Within PBEsol, with HSE06's band energies, SiP [P42/m] (carriers: holes) is found to have a ρ_acoustic/ρ_total for holes, to the nearest 5% of 0.00 % and a valence-band DOS mass m*_DOS based on HSE06 band energies of 0.46 mₑ.
Within PBEsol, with HSE06's band energies, pyrite-type SnO2 [Pa-3] is found to have a ρ_acoustic/ρ_total for holes, to the nearest 5% of 10 %, a hole momentum relaxation time of 4 fs, a hole mobility μh along the most favorable axis, calculated with full matrix elements of 3 cm² V⁻¹ s⁻¹, an absolute value of the Seebeck coefficient S at p = 10¹⁸ cm⁻³ (p-type, same model) of 760 μV K⁻¹, a valence-band DOS mass m*_DOS based on HSE06 band energies of 13.88 mₑ and a p-type weighted mobility μp(md*/m0)^(3/2) of 130 cm² V⁻¹ s⁻¹.
CdBeTe2 [P-4m2, #115] (carriers: holes) was studied in PBEsol, with HSE06's band energies, where its ρ_acoustic/ρ_total for holes, to the nearest 5% equals 0.00 % and its valence-band DOS mass m*_DOS based on HSE06 band energies equals 0.29 mₑ.
LiPN2 [I-42d, #122] (carriers: holes) was studied in PBEsol, with HSE06's band energies, where its ρ_acoustic/ρ_total for holes, to the nearest 5% equals 15 % and its valence-band DOS mass m*_DOS based on HSE06 band energies equals 3.23 mₑ.